According to DFT-r2SCAN, Y6TaO12 [R-3, No. 148] has an absolute reflectance anisotropy between polarizations at 555 nm of 0 points.
According to DFT-r2SCAN, MgSc2S3 [P-3m1] has an absolute reflectance anisotropy between polarizations at 555 nm of 23 points.